HSE06 ΔSCF on r2SCAN geometries predicts that the (N<sub>O</sub> + Ta<sub>Hf</sub>) complex in ordered Hf<sub>0.5</sub>Zr<sub>0.5</sub>O<sub>2</sub> [Pc] (polar orthorhombic phase, Hf and Zr in alternate (001) planes, charge 0, on the O site with 2 Hf at 2.13 to 2.25 Å and 2 Zr at 2.13 to 2.26 Å, atom: Ta with 1 N at 1.97 Å and 6 O at 1.98 to 2.22 Å, part of the defect) (remark: such values missed their lab check, which had only other elements; the frozen core may make Ta's shifts 10 to 20% too large) has a core-level Ta 4f binding-energy shift (relative to Ta on Hf's site at charge +1) of -0.86 eV. r2SCAN ΔSCF predicts that a Ta atom (bonded to 5 C at 2.14 to 2.33 Å; 2.2 Å from the defect's centre; in the electrode's outer plane) at an O vacancy (2.1 Å into the monoclinic HfO2(001) from the electrode's outer plane) in a stack of (001)-oriented monoclinic HfO<sub>2</sub> between (001)-oriented TaC electrodes (remark: atoms' shifts narrowly missed their lab check; one small model of the interface; the stack has a lower, rebuilt form; atoms move off their sites) has a core-level Ta 4f binding-energy shift (relative to the same atom without the defect) of -0.09 eV. PBEsol ΔSCF on r2SCAN geometries gives the (Cl<sub>S</sub> + Ta<sub>W</sub>) complex in 2H-WS<sub>2</sub> [P6<sub>3</sub>/mmc] (2H polytype, at the measured lattice, charge 0, atom: Ta with 5 S at 2.42 to 2.43 Å and 1 Cl at 2.50 Å, part of the defect) (remark: such values missed their lab check, which had only other elements; the frozen core may make Ta's shifts 10 to 20% too large) a core-level Ta 4f binding-energy shift (relative to Ta on W's site at charge -1) of 0.70 eV. r2SCAN ΔSCF predicts that the (Ta<sub>Zr</sub> + V<sub>O</sub>) complex in monoclinic ZrO<sub>2</sub> (charge -3, on the O site with 3 Zr at 2.05 to 2.16 Å, atom: Ta with 4 O at 2.03 to 2.17 Å and 2 Zr at 2.77 to 2.83 Å, part of the defect) (remark: such values missed their lab check, which had only other elements; the frozen core may make Ta's shifts 10 to 20% too large; less sure, as charge may have moved towards the hole) has a core-level Ta 4f binding-energy shift (relative to Ta on Zr's site at charge +1) of -5.06 eV and a final-state (screening) part of the Ta 4f shift (relative to Ta on Zr's site at charge +1) of -0.95 eV.